Calculated properties

Task: estimate the PET-MAD-S 1.6 (machine-learned potential) result for AgCu₃Ca₈ (P422, No. 89).
Answer: lowest optical phonon at the zone centre (negative if imaginary) -64.05 cm⁻¹

Task: estimate the HSE06 hybrid DFT result for SrCa2LaNi (P4/mmm) (-2.25% biaxial strain in the (100) plane, other dimensions held) (remark: without LO-TO splitting).
Answer: top optical phonon 201 cm⁻¹

Task: estimate the DFT (PBEsol) result for GaAu₂Sb (R3m, No. 160).
Answer: energy of formation -0.09 eV per atom

Task: estimate the HSE06 hybrid DFT result for Mo₄Hf (R3̄m, No. 166).
Answer: bulk modulus 237 GPa

Task: estimate the r2SCAN meta-GGA result for ReB2 (R-3m) (+0.8% biaxial strain in the (10-10) plane).
Answer: density of states within about 0.2 eV of the Fermi level 0.274 states/eV per atom, energy relative to the unstrained cell 2.578 meV/atom and mean in-plane stress, positive in tension 5.637 GPa

Task: estimate the DFT (PBEsol) result for CdPbSn2S3Se (Pm).
Answer: energy of formation -0.47 eV per atom

Q: What does DFT (PBEsol) give for nickel trifluoride (NiF₃) (Pm3̄m, No. 221) (lattice fixed to that of TiF₃) (remark: doubtful)?
A: The net moment is 0.36 μB per atom.

Q: What does HSE06 hybrid DFT give for KTiO3 (C2/m)?
A: The volume is 12.3 Å³ per atom.

Task: estimate the Stillinger-Weber (force field) result for Zn₂Cd₃Se₂Te₃ (Imm2, No. 44).
Answer: volume 29.1 Å³ per atom

Task: estimate the SG4 result for Zn₃CdMgSe₅ (R3m, No. 160).
Answer: energy of formation -0.69 eV per atom

Task: estimate the optB88-vdW result for AlGa₂P₂As (Cm, No. 8) (+1.6% [100] uniaxial strain, lateral dimensions fixed).
Answer: calculated smallest direct gap 1.153 eV

Task: estimate the HSE06 hybrid DFT result for Cu₄ZnRh (F4̄3m, No. 216).
Answer: density of states within about 0.2 eV of the Fermi level 0.368 states/eV per atom, shear modulus (Hill average) 46.93 GPa, Young's modulus (Hill average) 126.7 GPa, elastic constant C11 191.5 GPa, elastic constant C12 114.9 GPa and elastic constant C44 53.76 GPa